Simulation summary

formula  system  functional  remark  net number of Pt atoms deposited per unit area per cycle at 200 °C [atoms/nm²]
thermal atomic layer deposition of platinum on Pt(111) with platinum acetylacetonate (Pt(acac)2) followed by O₂ and then CH₃OH  doses: 10 Pa for 2 s then 100 Pa for 10 s then 100 Pa for 10 s, with 5 s purges, acac: acetylacetonate  a mean-field microkinetic model on rev-vdW-DF2 (worse than guessing on published processes)  this model missed its lab check; depends on steps whose barriers are unknown; the model has no sink for the precursor's carbon, so any that stays limits growth; self-limited growth, with solid C favoured  1.0